Simulation summary

compound, space group, case, method, mean nearest-neighbour distance [Å], mean bond length between the Pd site and its 8 nearest neighbours [Å]
AuPdSn2, #164, in the AuInSn2 lattice, DFT (PBE), 2.997, 2.997